Computed values

Q: What does PBE+rVV10L give for a (10-10)-oriented TaMoN2 surface in P-3m1 (film thickness 10.0 Å) (remark: doubtful: it includes the strain energy of another functional's geometry)?
A: The surface energy is 2.36 J/m2.

Q: What does PBEsol give for chalcopyrite CdSnAs2 in I-42d?
A: The E_f is -0.09 eV/atom.
As measured, CdSnAs2 (I-42d) has a formation enthalpy of -60.7 kJ/mol, or -0.157 eV/atom.

Task: estimate the PBE result for the (10-10) surface of TaCu in R-3m (5.7 Å film).
Answer: surface energy 1.85 J/m2

Task: estimate the HSE03 result for CsCrF4 in P-62m.
Answer: net spin moment 0.50 Bohr magnetons per atom

Q: What does LDA give for a (010)-oriented In2GaP2As surface in Imm2 (film thickness 18.3 Å)?
A: The electron affinity is 4.36 eV.

Q: What does MACE-MPA-0 (machine-learned potential) give for Ge3SnSi2N8 in Pm?
A: The V/N is 12.6 Å³ per atom.

Task: estimate the PBEsol result for the (110) surface of IrNiSi2 in Pmm2 (8.9 Å film).
Answer: nearest-neighbor distance averaged over all atoms 2.326 Å, vertical distance between the film's topmost and bottommost nuclei 6.990 Å and minimum distance between any two atoms 2.280 Å

Q: What does PBEsol give for the (11-20) surface of 2H-LiNbS2 in P63/mmc (6.7 Å film)?
A: The electron affinity is 3.93 eV.

Task: estimate the PET-OMat-S (machine-learned potential) result for Vac_B^{0} (4-fold site) in B2NP in P3m1 (36-atom supercell, referenced to the pure elements).
Answer: defect formation enthalpy ΔHf 1.21 eV

Q: What does PET-OMAD-S (machine-learned potential) give for SnSi2Ge3 in P3m1?
A: The wavenumber of the lowest-lying optical phonon at the Brillouin zone centre (negative if imaginary) is 47.54 cm-1.

Q: What does PBEsol give for InBP2 in R3m?
A: The wavenumber of the lowest-lying optical phonon at the Brillouin zone centre (negative if imaginary) is 81.84 cm-1.

Q: What does revPBE give for a (101)-oriented Bi2O2Se surface in I4/mmm (film thickness 11.1 Å)?
A: The theoretical lowest direct bandgap is 1.567 eV.